{"formula": "Ti5WGe2Si2", "sg": "Cmmm", "case": "(010) surface, 8.7 Å film", "xc": "PET-OMat-S (machine-learned potential)", "surface energy per unit area [J/m²]": 1.17}
{"formula": "AsCa₂NZn(100) slab", "sg": "P2₁/m, monoclinic", "case": "d_slab = 12.7 Å", "xc": "SevenNet-0 (machine-learned potential)", "surface energy per unit area [J/m²]": 0.56}